Calculated properties

LuPt$_5$P (lutetium platinum phosphide) (#123) by r²SCAN -> lattice constant a 4.002 Å, lattice constant c 7.030 Å, density 17.43 g/cm³, mean distance to the nearest neighbour 2.563 Å, mean distance from P to its 8 nearest neighbours 2.457 Å
Ta2Co (I4/mcm) by PBEsol+DMFT -> largest lasting moment of a d shell in the paramagnet 0.088 μB, largest instantaneous moment of a d shell 1.434 μB
Cu$_4$MnSi$_2$S$_7$ (#1), neutral vacant S site (VS) (site 2 of 4), 28-atom cell by HSE06 -> calculated widest gap near the Fermi level 2.061 eV, calculated gap between filled and empty levels 2.061 eV, net spin moment of the cell 10 μB, largest spin moment on one atom 4.529 μB
FrAg$_2$CuTe$_2$ (francium silver copper telluride) (#12) by HSE06 (remark: doubtful: it relaxed to a cell whose proportions differ from the given one's by over 8%) -> calculated band gap 2.87 eV